Computed values

HSE run on tetragonal scandium iron carbide ScFeC₂(100) surface (space group P4/nmm, tetragonal), 5.0 Å thick film (remark: doubtful: it includes the strain energy of another functional's geometry) finished: surface energy = 1.68 J/m²
GGA-PBEsol run on tetragonal RuCo₂Al₃ intermetallic (space group P4/mmm, tetragonal), (110)-oriented surface, 4.1 Å thick film finished: surface energy = 2.56 J/m²
PET-MAD-S 1.6+D3(BJ) (machine-learned potential) run on monoclinic Al3 As3 In1 Sb1(010) surface (space group Cm, monoclinic), 6.3 Å thick film finished: surface energy = 0.85 J/m²
r2SCAN+rVV10 run on trigonal Ge1 Ni3 Pd1 Si1(11-20) surface (space group P3m1, trigonal), 5.9 Å thick film (remark: doubtful: it includes the strain energy of another functional's geometry) finished: surface energy = 1.92 J/m²
WC run on monoclinic Cu2 S3 Si1 Te1 Zn1(010) surface (space group Cm, monoclinic), 11.3 Å thick film (remark: doubtful: it includes the strain energy of another functional's geometry) finished: surface energy = 0.49 J/m²
LDA run on RuPdGa2 (space group P4/mmm), (110) surface, 4.3 Å film (remark: doubtful: it includes the strain energy of another functional's geometry) finished: surface energy = 1.92 J/m²
GGA-PBEsol run on hexagonal niobium chromium gallium carbide NbCrGaC(11-20) surface (space group P6₃mc, hexagonal), 7.5 Å thick film finished: surface energy = 2.65 J/m²
PET-OMAD-S (machine-learned potential) run on Heusler ScPd₂In(110) surface, 6.9 Å thick film finished: surface energy = 1.21 J/m²